gas-phase dissociative ionization e⁻ + SiH2(SiMe3) → SiH(SiMe3) + H⁺ + 2 e⁻; ωB97M-V//ωB97X-D3(BJ) (remark: not checked against measurements); thermochemical threshold energy at 0 K: 16.48 eV
a-SiO2 with a surface OH coverage of 4.1 per nm², MoCl5 adsorbed on a full inhibitor layer of (3-aminopropyl)triethoxysilane (bound by APTES + H* → SiC7H18NO2* + C2H6O; 1.4 per nm²), less one molecule per cell,, 1.45 nm² surface unit cell; transition-state theory on HSE06-D3(BJ)//r2SCAN+rVV10 (remark: not checked against measurements; one patch of a glass that a learned potential made; the slab has a lower form; with estimated vibrations); Arrhenius activation energy of molecular desorption (400 °C): 1.51 eV; log10 of the rate constant of molecular desorption in s⁻¹ (250 °C): 3.4; log10 of the rate constant of molecular desorption in s⁻¹ (400 °C): 6.7; log10 of the rate constant of molecular desorption in s⁻¹ (550 °C): 8.7
gas-phase reaction GeMe(NH2)3 → GeMe(NH2)2 + NH2; a collision-limit estimate on ωB97M(2)//PBE0-D3(BJ) (remark: not checked against measurements); log10 of an upper bound on the high-pressure rate constant in s⁻¹ (200 °C): -22.3; log10 of an upper bound on the high-pressure rate constant in s⁻¹ (300 °C): -15.1; log10 of an upper bound on the high-pressure rate constant in s⁻¹ (400 °C): -10.1
Cu2O(100) model of the Cu native oxide, with 5.6 bridging OH sites per nm², reaction H2 → H* + H*, 1.43 nm² surface unit cell; optB88-vdW//r2SCAN+rVV10 (remark: r2SCAN+rVV10 missed its lab check on barriers; a higher saddle may lie on the way; a lower path may exist); activation barrier (from the adsorbed state): 1.49 eV; transition-state energy (relative to the separated reactants): 1.40 eV
ZrCp(NMe2)3 adsorbed on Ge(100)-(2×1), with one Cl on each dimer atom, molecular adsorbate, areal density 0.78 nm⁻²; RPBE-D3//r2SCAN+rVV10 (remark: not checked against measurements; the gap nearly closes, so it's sensitive to the cell and method; at best metastable, as a reacted form is lower in r2SCAN+rVV10); adsorption energy (negative if bound): -0.63 eV
polar orthorhombic (Pca21) HfO2 with Ce on 6.25% of the cation sites, (001) film at +1% biaxial strain, one quasi-random Hf30Ce2O64 cell, single domain, axis 1 the long one and 3 along the polarization as counted from fluorite; r²SCAN (remark: not checked against measurements); elastic constant C11: 306 GPa; elastic constant C22: 392 GPa; elastic constant C33: 381 GPa; elastic constant C23: 124 GPa; elastic constant C13: 89 GPa; elastic constant C12: 111 GPa
4H-SiC (P63mc), P on Si's site next to a vacancy of Si, 4H polytype, charge -1, spin 1, on the hexagonal site of Si and the quasi-cubic site of Si, about Cs symmetry, nucleus: P with 4 C at 1.69 to 1.86 Å, part of the defect, 3.73 Å from the atom with the most spin; HSE06; net spin on the atom (in its Voronoi cell): -0.001 electrons
reaction of the F⁻ anion with Si(OH)3–OSiH3 (model compound for SiO2) that cleaves the Si–O linkage in water, 4 added explicit waters, c(etchant) = 1 mol/L, along the associative path; ωB97M-V/SMD//B3LYP-D4 (remark: this method missed its lab check); electronic energy of the reactant complex relative to the separated reactants: -67.4 kJ/mol; electronic energy of the first transition state relative to the separated reactants (Si-F forms): -41.5 kJ/mol; electronic energy of the intermediate relative to the separated reactants (adduct): -61.8 kJ/mol; electronic energy of the second transition state relative to the separated reactants (Si-O breaks): -20.8 kJ/mol; electronic energy of the product complex relative to the separated reactants: -43.1 kJ/mol
non-polar Pbcn phase of HfO2 with 6.25% of the cations replaced by Al and 1.56% of the O sites vacant for charge compensation, Hf30Al2O63 SQS supercell, one configuration, matched to the polar phase's (001) plane at -3% biaxial strain, own lowest-energy orientation; r2SCAN+rVV10; volume per cation site: 35.22 Å³; mean in-plane stress (positive if tensile): -5.5 GPa
electron ionization of gaseous PBr with loss of a neutral bromine atom to leave P⁺ + 2e⁻; B2GP-PLYP-D3(BJ)//ωB97X-D3(BJ) (remark: not checked against measurements); thermochemical threshold energy at 0 K: 13.04 eV
Si–N bond scission by aqueous HF in the presence of H3O⁺ for the SiH3–NHSiH3 cluster model of H-rich SiN_x or polysilazane, 3 more waters included explicitly, 1 mol dm⁻³ etchant with its components already associated, proceeds associatively, not by the lowest path found; DLPNO-CCSD(T)/CBS//B3LYP-D4 plus ωB97M-V/SMD solvation (remark: this method missed its lab check; rough, as a constrained structure stands in for a saddle; ωB97M-V's Si-N barriers are far below those from measured etch rates); Gibbs energy barrier at 25 °C (largest rise from the reactants or any minimum reached first): 22.9 kJ/mol
polar orthorhombic HfO2 with Zr substituting for 25% of the cations, zero external stress, one Hf24Zr8O64 SQS supercell, one domain, index 1 for the long axis and 3 for the polar axis, pointing along P relative to fluorite; LDA (remark: not checked against measurements); elastic constant C11: 426 GPa; elastic constant C22: 413 GPa; elastic constant C33: 396 GPa; elastic constant C23: 139 GPa; elastic constant C13: 134 GPa; elastic constant C12: 172 GPa
gas-phase dissociative electron attachment e⁻ + Si(tBu)Cl2 → SiCl2⁻ + tBu; B2GP-PLYP-D3(BJ)//ωB97X-D3(BJ) (remark: not checked against measurements); thermochemical threshold energy at 0 K: 0.57 eV
scission of surface-bound CH3CH2C(O)CCHCHC into surface-bound CH3CH2CO and CCHCHC on Co(0001); harmonic transition-state theory on RPBE//rev-vdW-DF2; log10 of the forward rate constant in s⁻¹ (200 °C): 8.3; log10 of the forward rate constant in s⁻¹ (300 °C): 9.2; log10 of the forward rate constant in s⁻¹ (400 °C): 9.8; log10 of the backward rate constant in s⁻¹ (300 °C, per site at unit coverages): 9.2
pristine C54 TiSi2(001), surface Ti atom (bonded to 8 Si, and to I of the adsorbate; level with the adsorbate-free surface's top heavy atom; one of 2 alike) beside intact adsorbed SiH2I2, adsorption density 0.64 nm⁻²; PBEsol ΔSCF on r2SCAN+rVV10 geometries (remark: its lab check passed, but had no case like this; the thin slab distorts; the surface is metastable, as it has a lower form; its calibration, in a metal, may not carry over; at best metastable, as a reacted form is lower); core-level Ti 2p3/2 binding energy (from the Fermi level, calibrated to one measured line): 453.82 eV
gas-phase insertion transition state [SiCl(CH3)3···SiCl2]‡ leading to CH3Si(CH3)2SiCl3, S = 0 pathway; ωB97X-D3(BJ); Si-Cl distance (breaking bond): 2.41 Å; Si-Cl Mayer bond order (breaking bond): 0.54; Si-Si distance (forming bond): 2.60 Å; Si-Si Mayer bond order (forming bond): 0.55; Si-Cl distance (forming bond): 2.27 Å; Si-Cl Mayer bond order (forming bond): 0.72
the second transition state in the aqueous cleavage of the Ge-Cl bond of Ge(OH)3-Cl by H3PO4, 3 further explicit waters, etchant at 1 mol/L, associative path; at this point: H transfer; ωB97M-V/SMD//B3LYP-D4; Ge-Cl Wiberg bond order (bond to the leaving group): 0.56; intrinsic atomic orbital charge on the central Ge: 1.64 e; intrinsic atomic orbital charge on the leaving Cl: -0.51 e
tetragonal (P42/nmc) HfO2 with Al on 6.25% of the cation sites, compensating vacancies on 1.56% of the O sites and uncompensated vacancies on 3.12% of the O sites, stress-free, one quasi-random Hf30Al2O61 cell; r2SCAN+rVV10 (remark: not checked against measurements; the tetragonal cell is distorted, and is tetragonal only on average); Hill bulk modulus: 215 GPa; Hill shear modulus: 87 GPa
gas-phase reaction SiCl3OCH(CH2N(CH3)2)(CH3) → CH3CHCHN(CH3)CH3 + SiCl3OH; optB88-vdW//PBE0-D3(BJ) (remark: the same calculation in ωB97M-V missed its lab check on main-group barriers); activation enthalpy at 298 K (one step): 197.4 kJ/mol
ligand exchange reaction [Ga(H2O)6]³⁺ + CHN4⁻ → [Ga(CHN4)(H2O)5]²⁺ + H2O in water, ligand, in any protonation state: tetrazolate; LC-ωPBE-D3(BJ)/SMD//B3LYP-D4 with no outer waters (remark: the same calculation in ωB97M-V/SMD missed its lab check; the method's mean absolute error on like measurements is 8.8 log units); log10 of the binding constant at 25 °C: 10.5
the aqueous conversion of [Ce(C3H2O4)(OH)(H2O)6] (square antiprismatic, doublet, ligand bound by 1 carboxyl O) to [Ce(C3H2O4)(OH)(H2O)4] (capped octahedral, doublet, ligand bound by 2 carboxyl O), balanced by liquid water; ligand, in any protonation state: malonate; ωB97M-V/SMD//B3LYP-D4 with 12 explicit outer waters and a learned potential's vibrations (remark: not checked against measurements; unsure by about 10 kJ/mol); standard Gibbs energy change at 25 °C: 31.0 kJ/mol
first intermediate in the aqueous cleavage of the Si-O bond of Si(OH)3-OSi(OH)F2 (a cluster model of SiO2) by water (helped by H3PO4), 3 further explicit waters, etchant at 1 mol/L, associative path; at this point: adduct; ωB97M-V/SMD//B3LYP-D4; Si-O Wiberg bond order (bond to the leaving group): 0.58; intrinsic atomic orbital charge on the central Si: 1.90 e; intrinsic atomic orbital charge on the leaving O: -1.03 e
electron-impact dissociative attachment of MnI2 gas forming MnI and I⁻; CCSD(T)//ωB97X-D3(BJ) (remark: not checked against measurements); thermochemical threshold energy at 0 K: 0.26 eV
N at the Σ5 (310)[001] symmetric tilt grain boundary in fcc Cu, interstitial, 2.47 solute atoms per nm²; PBEsol + Landauer transport (remark: the same calculation in r2SCAN missed its lab check on pure metals' clean boundaries; may not be converged); specific resistance added to the clean boundary's: 0.387 fΩ m²; specific resistance: 0.538 fΩ m²; mean electron reflection probability: 38.2 %; Landauer conductance per area: 0.7088 ×10¹⁵ S/m²
butanal adsorbed on bare monoclinic WO3(001), molecular adsorbate, areal density 0.92 nm⁻²; r2SCAN+rVV10; net Bader charge on the adsorbate: 0.09 e; vacuum level shift on adsorption: -1.09 eV
IrAl (Pm-3m), free-standing 1.06 nm thick (110) film, 5 atomic planes, ordered array of 7.9 F adatoms per nm² on the upper surface, at 300 K, current flow in the [001] direction; RPBE on rescaled r2SCAN geometries (remark: not checked against measurements); ballistic conductance per width (Fermi level shifted by -0.2 eV): 9.93 G₀/nm; ballistic conductance per width (Fermi level shifted by -0.1 eV): 9.60 G₀/nm; ballistic conductance per width (Fermi level shifted by +0.1 eV): 8.61 G₀/nm; ballistic conductance per width (Fermi level shifted by +0.2 eV): 7.63 G₀/nm
bixbyite In2O3 (Ia-3), N on O's site, charge +3, spin 1, about C1 symmetry, nucleus: O with 1 N at 1.26 Å and 1 In at 2.37 Å, 1.26 Å from the atom with the most spin; r2SCAN on HSE06 geometries (remark: in a test radical the isotropic part was over 25% off the all-electron value); isotropic ¹⁷O hyperfine coupling a: -39.6 MHz; axial ¹⁷O hyperfine coupling b (A∥ = a + 2b): 26.3 MHz
wurtzite Al0.75Sc0.25N doped with Si (6.25% of cation sites), charge-compensated by cation vacancies (2.08% of cation sites), zero pressure, single Al32Sc12Si3N48 SQS realization, uniform (no nucleation or domain walls) switching through the layered hexagonal structure; LDA (remark: not checked against measurements); switching barrier: 95.1 meV per formula unit; energy of the reversed state relative to the start, with the dopants left in place: -1.6 meV per formula unit; spontaneous polarization (half the charge switched along c): 116.6 μC/cm²
gas-phase dissociation Al(C5Me5)Me → AlMe + C5Me5; ωB97M-V//ωB97X-D3(BJ) (remark: not checked against measurements); bond dissociation energy at 0 K: 1.78 eV
Cr–Co pair (neutral atoms, isolated), head-on approach along the lowest potential curve found, at the stated c.m. energy; scalar-relativistic ωB97M-V (remark: not checked against measurements); distance of closest approach (at 1000 eV): 0.512 Å; distance of closest approach (at 3000 eV): 0.3547 Å
HCOOH(ads) on CO-precovered Rh(111) with a CO areal density of 6.0 × 10^14 cm⁻², 1.01 nm² surface supercell; optB88-vdW//rev-vdW-DF2 (remark: the same calculation in rev-vdW-DF2 missed its lab check on clean surfaces); adsorption energy (negative if bound): -1.06 eV
ruthenium aluminide (Pm-3m), free-standing 1.12 nm thick (111) film, 13 atomic planes, Al termination on each side, ordered Cl adsorption on the top surface at 6.5 atoms nm⁻²; PBEsol on rescaled r2SCAN geometries; density of states at the Fermi level (per atom of the conductor): 0.956 states/(eV atom)